Simulation summary

r2SCAN+rVV10 predicts that the reaction Si2H6(g) + H* → Si2H5* + H2(g) (exchange with a surface group; the molecule's Si atom gives one of its own H atoms to the leaving group, and takes the surface's) at a surface Sn atom next to Ge on H/Ge(001)-(2×1) (2.56 nm² cell) has a lower bound on ν_imag at the transition state of 896 cm-1. G0W0@r2SCAN + r2SCAN+rVV10 relaxation energies predicts that molybdenum-site scandium in 2H-MoTe2 (P6_3/mmc, no. 194) (remark: less sure for a partly filled d or f shell; a charge may not be stable; not converged with the cell's size; not checked against measurements) has an ε(2−/3−) − Ev of 1.05 eV. B2GP-PLYP-D3(BJ)//ωB97X-D3(BJ) predicts that the gas-phase ion-pair formation e⁻ + SH(NMe2) → SH⁻ + NMe2⁺ (rearranged) + e⁻ (remark: not checked against measurements) has a thermochemical threshold at 0 K of 6.01 eV. PBEsol on HSE06 geometries predicts that indium on the phosphorus site in InP (charge 0, spin 1, about C3v symmetry, nucleus: In with 4 P at 2.54 to 2.56 Å, 6.56 Å from the atom with the most spin, mean of 3 alike) has a Voronoi spin population of the atom of 0.009 electrons.